Computed values

compound	space group	functional	result
triclinic TlHfPS5	P-1	r2SCAN+rVV10	elastic stiffness constant C24 0.3 GPa; elastic stiffness constant C25 -0.6 GPa; elastic stiffness constant C26 -1.2 GPa; elastic stiffness constant C34 4.9 GPa; elastic stiffness constant C35 2.9 GPa; elastic stiffness constant C36 -2.6 GPa
monoclinic Tl2Te3 (thallium telluride)	Cc	r2SCAN+rVV10	centroid of the occupied Te 5p PDOS (E_VBM = 0) -2.48 eV
triclinic C10H11NTe	P-1	r2SCAN+rVV10	5s orbital population per Te atom (occupied states) 1.7; centroid of the occupied Te 5s PDOS (E_VBM = 0) -10.30 eV; 5p orbital population per Te atom (occupied states) 3.6; centroid of the occupied Te 5p PDOS (E_VBM = 0) -2.49 eV
Ca4MgAl2	R-3m	DFT-r2SCAN	Ca 3d PDOS at E_F (states/eV/Ca atom) 0.46; Al 3p PDOS at E_F (states/eV/Al atom) 1.45